Simulation summary

- RbLiCeCl6 in P-31c, #163: r2SCAN+rVV10 quadrupole coupling size (Li) 0.015 MHz, highest NQR line (Li) 0.007 MHz, field gradient Vzz (Ce) 0.43 ×10²¹ V/m², field gradient's asymmetry (Ce) 0.00, field gradient Vzz (Cl) 3.40 ×10²¹ V/m², field gradient's asymmetry (Cl) 0.58
- Ti3NbIr2 in Cmmm, #65: r²SCAN (remark: metallic, and in good metals electrons carry most of the heat) electronic thermal conductivity by Wiedemann Franz at 300 K 41 W/(m K), bulk over shear modulus 2.16, longitudinal sound speed 5.49 km/s, transverse sound speed 2.93 km/s, mean sound speed 3.28 km/s, Debye temperature 393 K, minimum lattice thermal conductivity 1.0 W/(m K)
- Hf10RuSb5 in I422, #97: r²SCAN states at the Fermi level per eV per atom of its element (Hf 5d) 0.61, states at the Fermi level per eV per atom of its element (Ru 4d) 0.69, states at the Fermi level per eV per atom of its element (Sb 5s) 0.009, states at the Fermi level per eV per atom of its element (Sb 5p) 0.056
- Mg3NbPt12 in P4/mmm: r²SCAN states at the Fermi level per eV per atom of its element (Nb 4d) 0.36, states at the Fermi level per eV per atom of its element (Pt 5d) 0.77
- NH4ScAs2O7 in P21/c: r2SCAN + spin-orbit coupling valence spin splitting 0.00 meV, valence spin splitting coefficient α 0.00 eV Å, conduction spin splitting 0.00 meV, conduction spin splitting coefficient α 0.00 eV Å
- Tl2PtF5 in Immm, #71: HSE calculated band gap 2.58 eV
- ThP2S6 in P42/m, #84: r2SCAN+rVV10 elastic constant (C16) -1.4 GPa
- Sc2MoC3 in Pbam, #55: r²SCAN states at the Fermi level per eV per atom of its element (Sc 3d) 0.43, states at the Fermi level per eV per atom of its element (Mo 4d) 0.75, states at the Fermi level per eV per atom of its element (C 2p) 0.14
- LiSnVCl6 in P-31c, #163: r2SCAN+U shifted to the HSE06 gap calculated onset above band gap 0.11 eV, onset of direct absorption at 10 per μm 3.62 eV, direct absorption at 589 nm 0.00 per μm, efficiency of an ideal solar cell 0.5 μm thick by direct absorption 12.3 %
- HgTl4OSe in P21/m, #11: r2SCAN+rVV10 mean Bader basin volume (Hg) 32.9 Å³, mean Bader basin volume (Tl) 28.8 Å³, mean Bader basin volume (O) 14.6 Å³, mean Bader basin volume (Se) 31.1 Å³
- HfCoRh2 in P4/mmm: r²SCAN quadrupole coupling size (Co) 65.6 MHz, highest NQR line (Co) 14.0 MHz, field gradient Vzz (Rh) -7.59 ×10²¹ V/m², field gradient's asymmetry (Rh) 0.52
- NdCrGe3 in P63/mmc, #194: r²SCAN nearest neighbours (Ge–Ge) 2.54 Å, nearest neighbours (Cr–Ge) 2.55 Å, nearest neighbours (Nd–Ge) 3.09 Å
- LaAu2Sn2 in I4/mmm, #139: r²SCAN absorption of a small sphere in water (400 to 700 nm) 14 μm²/μm³, absorption of a small sphere in water (700 to 1350 nm) 4.5 μm²/μm³
- YCoNiGe2 in I-4m2, #119: r²SCAN electrons per atom (filled shells, Y 4d) 2.2, band centre from the Fermi level (filled shells, Y 4d) -2.74 eV, electrons per atom (filled shells, Co 3d) 7.9, band centre from the Fermi level (filled shells, Co 3d) -2.10 eV, electrons per atom (filled shells, Ni 3d) 8.9, band centre from the Fermi level (filled shells, Ni 3d) -2.21 eV
- MgAu2Zn in Fm-3m, #225: r²SCAN interband ε2 (3 eV) 4.0, interband ε2 (5 eV) 3.4
- Sc5PdIn4 in P4/mmm: r²SCAN bulk modulus 77 GPa